When the reaction MnOCl(g) + e⁻ → MnO(g) + Cl⁻(g) is calculated with r2SCAN-D4//ωB97X-D3(BJ) (remark: not checked against measurements), the 0 K thermochemical threshold energy is -0.05 eV.

When substitutional As at the Ni site 4.2 Å below the Al/Ni-terminated NiAl(110) surface is calculated with rev-vdW-DF2, the As height above the topmost atoms of the clean surface is -4.00 angstrom, the off-center displacement of As is 0.15 angstrom, the d_min(As–Al) is 2.59 angstrom, the d_min(As–Ni) is 2.75 angstrom, the net Bader charge of As is -1.48 e and the greatest distance moved by a host atom is 0.26 angstrom.

We ran LAK ΔSCF on r2SCAN geometries on a Ga atom (neighbours O at 1.87, 1.87 and 1.88 Å; H at 1.57 Å; nearest metal Zn at 2.94 Å; 1.57 Å from the defect) at an O vacancy holding one H (charge -1; as H on metal; the missing O was bonded to 2 In and 1 Ga; nearest metals In at 1.9 Å, Ga at 1.9 Å, In at 2.1 Å, Zn at 3.9 Å and Zn at 3.9 Å) in amorphous InGaZnO₄ with a low mass density of 5.53 g cm⁻³ (remark: not checked against measurements; a learned potential made the glass; metals trap two of the electrons, and in HSE06 such forms are almost never as stable as charge +1; without the cell's charged background, about 0.2 eV higher per unit of positive charge) and found that its Ga 2p chemical shift in binding energy, referenced to the average of all Ga sites in the defect-free film is -0.20 eV.

When interstitial boron in monoclinic HfO₂ (q = -2, S = 1/2, approximately C1 symmetry) is calculated with PBEsol on HSE06 geometries (remark: this charge is never the stable one), the N↑ − N↓ summed over all B atoms is 0.40 electrons, the N↑ − N↓ summed over all Hf atoms is 0.28 electrons and the N↑ − N↓ summed over all O atoms is 0.32 electrons.

We ran r2SCAN with HSE06 band edges on interstitial Ar in alpha-Al2O3 [R-3c] (remark: the carriers may be the host's own; a lower state may be missing; a charge may not be stable; the host's gap may be too narrow; the carriers probably lie mostly on the host's atoms) and found that its (2-/0) thermodynamic transition level above the valence band edge is 7.96 eV and its (2-/0) thermodynamic transition level below the conduction band edge is 0.15 eV.

When Al on the Ni site at the Σ11 (113)[11̄0] symmetric tilt grain boundary in fluorite NiSi₂ (area per solute atom of 0.72 nm²) is calculated with r²SCAN (remark: not checked against measurements), the solute-induced change in the work of separation per solute atom in the Rice-Wang model, lowest-energy site on either fracture surface (negative = embrittling) is -1.57 eV, the ΔW_sep (solute at its lowest-energy fracture-surface site) is -0.35 J/m² and the FS segregation energy of the solute from a substitutional site in bulk NiSi₂, minimum-energy site on either fracture surface (negative = bound) is -2.10 eV.

We ran ωB97M-V//ωB97X-D3(BJ) on the gas-phase ion-pair formation e⁻ + AlMe2(OAc) → AlMe(OAc)⁺ + CH3⁻ + e⁻ (remark: not checked against measurements) and found that its 0 K thermochemical threshold energy is 9.58 eV.

When NH₃ elimination from gaseous BCl₂(NH₃)⁺ yielding BCl₂⁺ is calculated with ωB97M-V//ωB97X-D3(BJ) (remark: not checked against measurements), the reaction energy for dissociation at 0 K is 2.83 eV.

We ran r²SCAN on the Σ15 (5-12)[11-2] symmetric tilt grain boundary in bcc Nb and found that its radius of the largest sphere that contains no nucleus is 2.12 angstrom.

When Ar migration by the interstitial mechanism in TiN [Fm-3m] (at rest Ar takes a site of N and pushes that atom out) is calculated with PBEsol + harmonic transition-state theory on rescaled r2SCAN geometries and vibrations (remark: not checked against measurements; the small cell strains the interstitial, raising its energy; the small cell strains the saddle, raising its energy; most of the impurity would be trapped at vacancies, so a measured diffusivity would be lower), the log10 of the diffusion coefficient in m²/s at 100 °C is -31.9, the log10 of the diffusion coefficient in m²/s at 400 °C is -21.2, the log10 of the diffusion coefficient in m²/s at 800 °C is -16.2, the activation energy for diffusion from the Arrhenius slope at 400 °C is 1.78 eV and the log10 D0 (D0 in m²/s, T = 400 °C) is -7.9.

When O vacancy (V_O) in an MIM stack of amorphous Al₂O₃ with Mo(110) electrodes (in a-Al₂O₃, 5.7 Å from the outermost atomic plane of the electrode at interface 2, coordinated by 2 Al, 8.9×10¹³ cm⁻²) is calculated with HSE (remark: one site in one model), the charge state at the electrode Fermi level is 0.00 e, the change in the electrode's Bader electron count caused by the defect is 0.00 and the shortest Al···Al distance across the vacancy site is 2.74 angstrom.

We ran ωB97M-V//ωB97X-D3(BJ) on the gas-phase dissociative electron attachment e⁻ + Rh(chd) → Rh⁻ + chd (chd: 1,3-cyclohexadiene) (remark: not checked against measurements; an atom's spin-orbit lowering may be too small) and found that its 0 K thermochemical threshold energy is 0.99 eV.

When the gas-phase protolysis MoH2Cp2 + HCOOH → MoH(HCOO)Cp2 + H2 is calculated with r2SCAN-D4//ωB97X-D3(BJ) (remark: the same calculation in ωB97M-V missed its lab check on activation energies), the activation enthalpy ΔH‡ at 298 K for the singlet pathway from isolated reactants is 124.1 kJ mol⁻¹.

When CF₂ on clean Pt(111) (non-dissociative adsorption, θ = 0.94 nm⁻²) is calculated with r2SCAN+rVV10, the shortest interfacial C-Pt bond, adsorbate C to substrate Pt is 2.03 angstrom and the maximum adsorption-induced C–F bond length change is 0.036 angstrom.

When an N atom (bonded to 2 C and Si, and to Ta of the surface; one of 2 alike) of intact adsorbed SiMe2(NMe2)2 on bare cubic TaN(100), distorted (coverage 0.65 per nm²) is calculated with r2SCAN ΔSCF on r2SCAN+rVV10 geometries (remark: not checked against measurements; the thin slab distorts; the surface is metastable, as it has a lower form; partly dissociated, with a bond stretched by over 18%; the slab is probably too thin, so it may be 0.4 eV off), the initial-state part of the N 1s shift (relative to N bonded to 2 C and Si in gaseous SiMe2(NMe2)2, after adding the adsorbate-free surface's work function) is 1.33 eV.

We ran r2SCAN+rVV10 on polar orthorhombic (Pca21) Hf₀.₅Zr₀.₅O₂ with Ba on 6.25% of the cation sites and compensating vacancies on 3.12% of the O sites ((001) layer strained biaxially by -2%, random alloy modelled by a single Hf₁₅Zr₁₅Ba₂O₆₂ SQS, no domain walls, long axis as 1 and polarization direction as 3, fluorite taken as the nonpolar reference) (remark: not checked against measurements) and found that its second-order elastic constant C11 is 410 GPa, its second-order elastic constant C22 is 329 GPa, its second-order elastic constant C33 is 359 GPa, its second-order elastic constant C23 is 125 GPa, its second-order elastic constant C13 is 128 GPa and its second-order elastic constant C12 is 172 GPa.

When the reaction SiCH3* → CH3* + Si* on Si-terminated hexagonal MoSi2(10-11) is calculated with harmonic transition-state theory on rev-vdW-DF2 (remark: this method missed its lab check on barriers), the base-10 logarithm of the forward reaction rate constant in s⁻¹ at 200 °C is -3.0, the base-10 logarithm of the forward reaction rate constant in s⁻¹ at 300 °C is -0.3, the base-10 logarithm of the forward reaction rate constant in s⁻¹ at 400 °C is 1.5 and the 300 °C reverse rate constant per site at unit coverages, log10(k/s⁻¹) is 1.0.

We ran HSE06 on r2SCAN+rVV10 geometries on zinc blende AlN doped with 8.33% B on the cation sites (zero stress, one Al₄₄B₄N₄₈ special quasirandom structure (SQS)) (remark: not checked against measurements) and found that its E_VBM − E_VBM(wurtzite), aligned at the anions is -0.84 eV and its conduction-band offset relative to the wurtzite phase, aligned at the anions is -1.38 eV.

We ran ωB97M-V/SMD//B3LYP-D4 on the aqueous cleavage of the Si-O bond of Si(OSiH3)2(OCH3)-OSiH3 (a cluster model of SiO2) by water (3 further explicit waters, in pure water, associative path) (remark: this method missed its lab check) and found that its ΔG(separated reactants → product complex) at 25 °C is 28.5 kJ mol⁻¹.

When Co on Si's site in TiSi2 [Fddd] (with a the shortest axis and c the longest) is calculated with PBEsol + defect scattering theory (remark: not checked against measurements; it's magnetic in only some functionals), the Tr(Δρ0)/(3c) (c → 0) is 35.0 μΩ cm per at.%.

We ran scalar-relativistic Hartree-Fock on an isolated pair of neutral Mg and Rh atoms (lowest electronic state found, head-on collision, by centre-of-mass energy) (remark: not checked against measurements) and found that its apsis of the collision at 1 eV is 2.143 angstrom, its apsis of the collision at 3 eV is 1.842 angstrom, its apsis of the collision at 10 eV is 1.537 angstrom, its apsis of the collision at 30 eV is 1.261 angstrom, its apsis of the collision at 100 eV is 0.984 angstrom and its apsis of the collision at 300 eV is 0.737 angstrom.

We ran LAK on interstitial H in a stack of amorphous Ta2O5 between TiN(001) electrodes (1.1 Å from the electrode's outer plane at interface 1, 8.6×10¹³ per cm²) (remark: one site in one model; not checked against measurements) and found that its defect formation energy at the electrode Fermi level, referenced to H₂ molecules is 0.56 eV.

We ran LAK on Sc3OsC4 [Immm] (r2SCAN structure, axes a < b < c) and found that its G/A (ballistic) across (111) is 0.445 ×10¹⁵ S/m².

When interstitial H near the interface of SiO2 on Si(110) (3.4 Å into the Si from interface 2, bonded to 2 Si at charge +1, bonded to 1 Si at charge -1) is calculated with TASK (remark: one site in one model; its depth differs with its charge; the same calculation in HSE06 missed its lab check), the E(+1/-1) − EV, with EV of Si is 0.76 eV.